Cu migration along the Σ5 (210)[001] symmetric tilt grain boundary in fcc Al | RPBE (remark: the same calculation in r2SCAN missed its lab check) | vacancy-mediated migration barrier of substitutional Cu on Al sites along [001], as an Cu–vacancy pair: 0.67 eV | vacancy-mediated migration barrier of substitutional Cu on Al sites along [1-20], as an Cu–vacancy pair: 0.71 eV | activation energy for migration of the Cu interstitial or interstitialcy along [001]: 0.65 eV | activation energy for migration of the Cu interstitial or interstitialcy along [1-20]: 0.95 eV